Simulation summary

Task: estimate the DFT-r2SCAN result for CaGa2O4 (Pna21) (on the r2SCAN+D4 structure) (remark: of the electrons alone, at long wavelengths).
Answer: index of refraction (n) 1.82 and birefringence δ 0.0435
Experiment gives CaGa2O4 (phase not stated) a refractive index of 1.778 (at 589 nm, greatest principal value).